Computed values

SevenNet-l3i5 (machine-learned potential) predicts that half-Heusler FeTaSb (F-43m, No. 216) has a formation energy of -0.28 eV atom⁻¹.
DFT-r2SCAN predicts that BiPO4 (Cmmm) has a formation energy of -1.34 eV atom⁻¹. As measured, BiPO4 (monoclinic, P21/c) has a formation enthalpy of -1173 kJ/mol, or -2.026 eV/atom.
DFT-r2SCAN gives TiCoLa2O6 (Fm-3m, No. 225) (remark: not the ground state; doubtful: it includes the strain energy of another functional's geometry) a formation energy of -3.09 eV atom⁻¹.
PW91 gives Hf2CaSrO6 (P4/mmm, No. 123) (remark: doubtful: it includes the strain energy of another functional's geometry) a formation energy of -3.41 eV atom⁻¹.